Q: What does PBEsol give for the (11-20) surface of Li4AgCuSb2 (space group R3m, #160) (11.5 Å thick film) (remark: doubtful: the gap is so narrow that the bands may be crossed or inverted)?
A: The theoretical smallest direct gap is 0.126 eV.

Q: What does PBE+D3 give for the (11-20) surface of InGaPSb (space group R3m, #160) (8.5 Å thick film)?
A: The surface energy is 0.6 J/m2.

Task: estimate the PBE result for the (110) surface of NiCu (space group Pm-3m, #221) (10.0 Å thick film).
Answer: surface energy 1.8 J/m2

Task: estimate the MACE-MPA-0 (machine-learned potential) result for the (10-10) surface of molybdenum mononitride (space group P6_3/mmc, #194) (12.3 Å thick film).
Answer: surface energy 1.7 J/m2

Q: What does rSCAN give for In substituting for Si in SiGe2C (space group P-4m2) (1 in 8)?
A: The density of states within about 0.4 eV of the Fermi level is 0.162 states/eV per atom.

Q: What does PBEsol+D3(BJ) give for the (001) surface of rock-salt RbF (space group Fm-3m) (11.2 Å film)?
A: The surface energy is 0.4 J/m2.

Task: estimate the PBEsol result for Cu substituting for Ir in Mn2IrCoGe2 (space group P-6m2) (1 in 6).
Answer: lattice constant a 4.132 Å, lattice constant c 5.188 Å, mean distance from the doped site to its 11 nearest neighbours 2.587 Å and change in volume per atom -0.837 %

Q: What does PBEsol give for the (10-10) surface of molybdenum phosphide (space group P6_3/mmc, #194) (5.5 Å thick film)?
A: The work function is 4.8 eV.

Q: What does LAK give for Pt on the Ir site in A15 Ti3Ir (1-in-8 replacement)?
A: The density of states within about 0.4 eV of the Fermi level is 1.101 states/eV per atom.

Q: What does PBE give for the (010) surface of GeSiO4 (space group Cmmm, #65) (12.4 Å thick film)?
A: The electron affinity is 5.5 eV.

Q: What does EAM (force field) give for the (001) surface of Pt2Pd3 (space group Immm, #71) (20.9 Å thick film)?
A: The surface energy is 1.8 J/m2.

Q: What does PBEsol give for the (100) surface of Mg4PdZn (space group C2/m, #12) (15.1 Å thick film) (remark: doubtful: it includes the strain energy of another functional's geometry)?
A: The surface energy is 0.9 J/m2.